Na2W4O13 (P-1): calculated and measured properties

### Band gap
| source | value | notes |
|---|---|---|
| G0W0 with spin-orbit coupling | 4.28 eV | calculated |
| r2SCAN+rVV10 | 2.28 eV | calculated |
| r2SCAN | 2.32 eV | calculated |
| HSE06 | 3.23 eV | calculated |
| experiment | 3.1 eV | - |

### Formation energy
| source | value | notes |
|---|---|---|
| r2SCAN+rVV10 | -2.348 eV/atom | calculated |
| r2SCAN | -2.333 eV/atom | calculated |
| experiment | -4146 kJ/mol, or -2.262 eV/atom | formation enthalpy |
| experiment | -4311 kJ/mol, or -2.352 eV/atom | formation enthalpy |
| experiment | -4157.6 kJ/mol, or -2.2679 eV/atom | formation enthalpy, 298 K |